| Formula | Symmetry | Case | Theory | Remark | Result |
|---|---|---|---|---|---|
| alpha-quartz silicon(IV) oxide | P3₂21, No. 154 | Si-site vacancy (V_Si), charge -4, atom: O with 1 Si at 1.54 Å, 1.7 Å from the defect | r2SCAN ΔSCF | such values missed their lab check | final-state term of the O 1s CLS (referenced to the defect-free bulk) -0.57 eV |
| 4H-SiC | P63mc | Mn on Si's site, 4H polytype, charge 0, spin 3/2, on the hexagonal site of Si, about C3v symmetry, nucleus: C with 4 Si at 1.88 to 1.89 Å, 4.77 Å from the atom with the most spin, mean of 3 alike | r2SCAN on HSE06 geometries | may be spin-contaminated; in a test radical the isotropic part was over 25% off the all-electron value | ¹³C Fermi contact term a 2.83 MHz; ¹³C anisotropic hyperfine parameter b (A∥ = a + 2b) 0.32 MHz |
| gaseous Nb(SH)4 | - | name: tetrakis(sulfanyl)niobium | r2SCAN-D4//ωB97X-D3(BJ) | not checked against measurements | VIE 7.61 eV; adiabatic ionisation energy 7.20 eV; EA_vert 1.35 eV |
| bare Mo(110) versus amorphous SiO2 with 4.1 OH per nm² | - | initial uptake of MoO2Br2 after the inhibitor bis(dimethylamino)dimethylsilane (100 Pa; a full layer wherever it stays), precursor at 10 Pa | transition-state theory on rev-vdW-DF2//r2SCAN+rVV10 (no better than guessing on published processes) | this method missed its lab check on sticking probabilities; first steps on ideal surfaces, not a film's selectivity; one patch of a glass that a learned potential made; the slab has a lower form; this approach missed its lab check on selectivity; uptake on Mo(110) is rough | log10 of the ratio of the uptake rate on Mo(110) to that on SiO₂ at 250 °C 7.2 |
| amorphous In-Ga-Zn-O (In:Ga:Zn = 4:2:3) | - | O atom (bonded to 3 In; 3.93 Å from the defect) at an O vacancy holding one H (charge +1; as H on metal; the missing O was bonded to 1 In, 1 Ga and 2 Zn; nearest metals Zn at 1.9 Å, Zn at 2.0 Å, Ga at 2.9 Å, Ga at 3.0 Å and In at 3.7 Å) | LAK on r2SCAN geometries | such values missed their lab check; a learned potential made the glass; includes a lasting rearrangement of the glass | C_Q(¹⁷O) 5.69 MHz |
| 180-degree domain wall lying in (010) in ferroelectric Pca21 Hf₀.₅Zr₀.₅O₂ | - | with the tetragonal pattern kept and the polar layers shifted by half a cell, cations ordered in planes that alternate along c, at +1% biaxial strain across the polar axis | r2SCAN+rVV10 | not checked against measurements | domain wall energy 309.1 mJ/m²; Eb for whole-wall migration by one step, oxygen staying within its cation tetrahedron 55.4 mJ/m²; critical field for rigid domain-wall motion at 0 K with oxygen remaining in its cation tetrahedron 3.1 MV/cm; polarization change across the domain wall, O staying in its cation tetrahedron 100.6 μC cm⁻²; dilatation normal to the domain wall 8 pm |
| bare (111)-oriented rhodium surface | - | Cl atom (bonded to Ta) of intact adsorbed TaCl5, coverage 1.01 × 10¹⁴ cm⁻² | r2SCAN ΔSCF on r2SCAN+rVV10 geometries | its lab check passed, but had no case like this; a charge-transfer final state, so the main line may lie higher | binding energy Eb of the chlorine 2p3/2 level with respect to the Fermi energy after calibration to one experimental line 197.74 eV |
| polar orthorhombic (Pca21) ZrO₂ with Sr on 3.12% of the cation sites and compensating vacancies on 1.56% of the O sites | - | (001)-oriented film at +1% epitaxial strain, biaxial, one Zr₃₁SrO₆₃ special quasirandom structure, uniform switching through the t-phase | GGA-PBEsol | not checked against measurements; the tetragonal structure is distorted | energy offset of the reversed-polarization state from the starting state, without dopant migration 19.6 meV per formula unit; Ps = ΔP/2 along the c axis 45.7 μC cm⁻² |
| gas-phase dissociative ionization e⁻ + Ge(vinyl) → Ge⁺ + C2H3 + 2 e⁻ | - | - | r2SCAN-D4//ωB97X-D3(BJ) | not checked against measurements | Eth (thermochemical, 0 K) 10.89 eV |
| bare (010) surface of NiSi (space group Pnma, b < a and b < c) | - | surface Si atom (bonded to 4 Ni and Si, and to Cl of the adsorbate; 0.1 Å above the adsorbate-free surface's top heavy atom) beside reacted SiH2Cl2 (split into ClH2Si (on Ni and Si) and Cl (on Si)), coverage 0.89 × 10¹⁴ cm⁻² | RPBE ΔSCF on r2SCAN+rVV10 geometries | its lab check passed, but had no case like this; the thin slab distorts; the surface is metastable, as it has a lower form; other products may be lower | binding energy Eb of the silicon 2p3/2 level with respect to the Fermi energy after calibration to one experimental line 99.92 eV; Si 2p3/2 CLS relative to the substrate component 0.25 eV |
| HCl-adsorbed hydroxylated β-Ga₂O₃(010) (5.8 HCl/nm² on a surface with 5.8 terminal and 5.8 bridging OH/nm²) | - | removal of one surface atom as GaCl3(g), surface area of 1.37 nm² per cell | HSE06//r2SCAN+rVV10 | not checked against measurements; a rebuilt layer, which a real surface needn't reach; an upper bound | E_removal (easiest site found, any ligands from the surface) 1.67 eV |
| amorphous In-Ga-Zn-O (In:Ga:Zn = 2:1:2) | - | O atom (bonded to 2 Ga and 2 Zn; 2.99 Å from the defect) at interstitial H (charge +1; as a hydroxyl; nearest metals Ga at 2.3 Å, Ga at 2.3 Å, Zn at 2.7 Å, In at 2.8 Å and Zn at 3.0 Å) | r2SCAN meta-GGA | not checked against measurements; a learned potential made the glass; without the cell's charged background, about 0.2 eV higher per unit of positive charge; with the core hole its sign may differ | O 1s XPS binding energy shift (initial-state approximation) referenced to the mean of all O sites in the defect-free film -0.07 eV; change in the atom's initial-state O 1s binding energy on introducing the defect 0.13 eV |
| cubic carbon (C) | Fd3̄m, No. 227 | substitutional F impurity (F_C), charge state +2, 1 unpaired electron, free-carrier scattering neglected, defect concentration 1 × 10²⁰ cm⁻³, T = 300 K, RTA | r2SCAN + T-matrix and Boltzmann transport | this method missed its lab check on dopants that give free carriers; leaves out scattering by the defect's spin or reorientation | upper cutoff frequency for 50% of the cumulative phonon thermal conductivity 5.4 THz; phonon mean free path at 50% cumulative thermal conductivity 1500 nm |
| an adatom of Cl on free-standing monolayer 2H-WSe2 | - | - | HSE06 hybrid DFT | - | preferred charge state when the Fermi level lies at the middle of the band gap -1 e; highest thermodynamically stable charge state 0.00 e; lower limit of the stable charge-state range -1 e |
| reaction ScCp3* → ScCp2* + (Cp)* on Al/Sc-terminated Al3Sc(111) | - | - | harmonic transition-state theory on rev-vdW-DF2 | this method missed its lab check on barriers; no saddle, as the path falls straight to the products | 200 °C forward rate constant, log10(k/s⁻¹) 11.6; 300 °C forward rate constant, log10(k/s⁻¹) 11.7; 400 °C forward rate constant, log10(k/s⁻¹) 11.8; log10 of the site-normalized backward rate constant in s⁻¹ at unit coverages, 300 °C 3.6; base-10 logarithm of the reactive sticking coefficient at 300 °C 0.0 |
| B-ditantalum pentoxide | - | Ga on the Ta site (Ga_Ta) | r2SCAN meta-GGA | - | Bader charge on Ga for defect charge state q = 0 2.07 e; Bader charge on Ga for defect charge state q = -1 2.07 e; Bader charge on Ga for defect charge state q = -2 2.07 e |